When orthorhombic SnTeSe [Pmn2$_{1}$, no. 31] is calculated with SCAN+rVV10, the computed band gap is 0.00 eV.
When Ta2FeSi2 [P4/mbm] (at 6 GPa) is calculated with r2SCANh (remark: doubtful), the computed band gap is 0.37 eV.